otherwise H-covered Ge(001)-2×1, reaction Cl* + H* → HCl(g) (recombinative desorption; both atoms leave one Ge atom) with both atoms from the first of two neighbouring top atoms that aren't dimerised (GeH-Cl and SnH-H), 2.56 nm² cell; RPBE//r2SCAN+rVV10 (remark: r2SCAN+rVV10 missed its lab check on barriers); barrier height 1.60 eV; reverse barrier from the adsorbed products 1.06 eV
amorphous TiO2 surface bearing 4.1 OH groups per nm², reaction O-H* + HfCl4 → O-HfCl3* + HCl, 1.46 nm² surface unit cell; rev-vdW-DF2//r2SCAN+rVV10 (remark: r2SCAN+rVV10 missed its lab check on barriers; one patch of a glass that a learned potential made); activation energy from the adsorbed state 0.56 eV; E_TS relative to the separated reactants -1.17 eV
amorphous SiO2 surface bearing 4.1 OH groups per nm², reaction O-H* + SiCl4 → O-SiCl3* + HCl, 1.45 nm² surface unit cell; ωB97M-V//r2SCAN+rVV10 (remark: r2SCAN+rVV10 missed its lab check on barriers; one patch of a glass that a learned potential made; the adsorbed and transition states count from slightly different forms of the surface; the slab has a lower form); activation energy from the adsorbed state 1.17 eV
clean Si(001)-2×1, with its top layer of Ge, reaction Al (adatom) + Ge (top layer) → Al (top layer) + Ge (adatom) (an adatom's exchange into the top layer), 2.36 nm² cell; r2SCAN+rVV10 (remark: not checked against measurements); barrier height 0.64 eV; E_a,rev 0.49 eV
amorphous HfO2 surface bearing 6.7 OH groups per nm², reaction O-H* + Ru(C6H6)(chd) → O-Ru(C6H6)(chd·H)* (Ru(C6H6)(chd) = (benzene)(1,3-cyclohexadiene)ruthenium), 1.19 nm² surface unit cell; r2SCAN+rVV10 (remark: this method missed its lab check on barriers; a lower path may exist; one patch of a glass that a learned potential made); activation energy from the adsorbed state 1.14 eV; E_TS relative to the separated reactants -0.10 eV
(111) surface of silicon with one H atop every top-layer Si atom, etch step (*Si)SiHF2 + HF(g) + H2O(g) → *SiH + H2O(g) + SiHF3(g) (HF breaking the last Si-Si back bond, with H2O as the proton's relay), surface unit cell of 1.15 nm²; ωB97M-V//r2SCAN+rVV10 with a CCSD(T) cluster correction (remark: r2SCAN+rVV10 missed its lab check on barriers); activation barrier relative to the adsorbed state 1.31 eV; transition state energy with respect to the separated reactants 0.53 eV; reverse barrier from the adsorbed products 2.34 eV
otherwise H-covered AlN(0001), reaction Ga(CH3)3(g) + NH2* → NH(Ga(CH3)2)* + CH4(g) (exchange with a surface group; the two bonds swap partners) at a surface Al atom, H on three top atoms in four, a neighbouring Al bears H, 1.00 nm² cell; HSE06-D3(BJ)//r2SCAN+rVV10 (remark: not checked against measurements; a lower path may exist; the surface rearranged as it relaxed); activation barrier relative to the adsorbed state 1.49 eV; E_TS relative to separated reactants 0.83 eV; reverse barrier from the adsorbed products 2.84 eV; overall kinetic barrier for reaction and desorption (largest cumulative climb between any state and a later one) 1.49 eV
hydroxylated β-Ga2O3(010), with 5.8 terminal OH and 5.8 bridging OH per nm², reaction O-H* + SnMe4 → O-SnMe3* + CH4 (first ligand exchange), 1.37 nm² cell; rev-vdW-DF2//r2SCAN+rVV10 (remark: r2SCAN+rVV10 missed its lab check on barriers); activation barrier relative to the adsorbed state 1.36 eV; E_TS relative to separated reactants 0.87 eV; reverse barrier from the adsorbed products 2.00 eV; overall kinetic barrier for reaction and desorption (largest cumulative climb between any state and a later one) 1.36 eV
otherwise H-covered Si(001)-(2×1) with SB steps (rebonded), reaction Br* + H* → HBr(g) (recombinative desorption) at the two atoms of the upper terrace's last dimer (Ge-Br and Ge-H), surface cell area 4.73 nm²; HSE06-D3(BJ)//r2SCAN+rVV10 with a ωB97M-V cluster correction (remark: r2SCAN+rVV10 missed its lab check on barriers; a lower path may exist; the saddle may be that of another motion); barrier height 2.07 eV; reverse barrier from the adsorbed products 0.02 eV; overall kinetic barrier for reaction and desorption (largest cumulative climb between any state and a later one) 2.43 eV
hydroxylated ZrO2(-111) in the monoclinic phase, with 4.5 bridging OH/nm², reaction O-H* + HfCp(OMe)3 → O-Hf(OMe)3* + CpH (HfCp(OMe)3 = (cyclopentadienyl)trimethoxohafnium), 1.33 nm² surface unit cell; rev-vdW-DF2//r2SCAN+rVV10 (remark: r2SCAN+rVV10 missed its lab check on barriers; includes a rearrangement of the surface); activation energy from the adsorbed state 0.73 eV
H-terminated Si(001)-(2×1) with one subsurface C atom directly below the reaction site, reaction GeH4(g) + H* → GeH3* + H2(g) (exchange with a surface group; the molecule's Ge atom gives one of its own H atoms to the leaving group, and takes the surface's) at a surface Si atom, surface cell area 2.36 nm²; rev-vdW-DF2//r2SCAN+rVV10 (remark: not checked against measurements); activation barrier relative to the adsorbed state 1.95 eV; E_TS relative to separated reactants 1.74 eV; reverse barrier from the adsorbed products 2.08 eV; overall kinetic barrier for reaction and desorption (largest cumulative climb between any state and a later one) 1.95 eV
InP(100)-(2×2), ending in P dimers with one H each, etch step *PH + HBr(g) → Br (on 2 In) + *PH-H (HBr splitting its H-Br bond), surface unit cell of 1.39 nm²; HSE06-D3(BJ)//r2SCAN+rVV10 (remark: not checked against measurements); activation barrier relative to the adsorbed state 0.64 eV; transition state energy with respect to the separated reactants 0.11 eV; reverse reaction barrier 1.33 eV